At the r²SCAN ΔSCF on r²SCAN+rVV10 geometries level, a surface Ru atom (bonded to 2 H and 9 Ru; level with the adsorbate-free surface's top heavy atom; one of 2 alike) beside reacted NH2 (turned into NH3 (with H from the slab, on Ru)) on Ru(0001) with 1 ML of H in fcc sites (adsorption density 0.99 nm⁻²) (remark: other products may be lower) shows a binding energy of the Ru 3d5/2 photoemission line (zero at the Fermi level, calibrated using one measured line) of 279.71 eV, a Ru 3d5/2 core-level shift with respect to the substrate line of -0.28 eV, a Ru 3d5/2 XPS shift due to initial-state effects, measured from the substrate's own peak of -0.23 eV and a Ru 3d5/2 final-state shift vs. the substrate line of -0.05 eV.